## diamond cubic silicon, O interstitial neighboring a Zn substitutional, charge -1, spin 1/2, about Cs symmetry, nucleus: Si with 4 Si at 2.36 to 2.37 Å, 5.56 Å from the atom with the most spin
DD-PBE0 on HSE06 geometries results
net spin on the atom (in its Voronoi cell): 0.057 electrons